Task: estimate the PBEsol result for GaCuPd₅CoS₂ (C222, orthorhombic) (remark: the magnetic order is undecided).
Answer: maximum magnetic moment on an individual atom 0.84 μB, spontaneous magnetization 0.00 T, absolute value of the spin polarization at E_F 0.00 % and magnetic energy difference ΔE = E_other − E_FM (lowest-energy other order) -2 meV per magnetic atom

Task: estimate the r2SCAN result for WIn₂N₄ (P4₁22, tetragonal) (ISPIN = 1).
Answer: average volume per atom 13.1 A^3/atom

Task: estimate the r2SCAN result for HgSiSF₆ (P1̄, triclinic) (ISPIN = 1).
Answer: formation enthalpy -2.39 eV per atom

Q: What does r2SCAN give for Zr₂GeO₂ (Pmma, orthorhombic)?
A: The average volume per atom is 16.4 A^3/atom.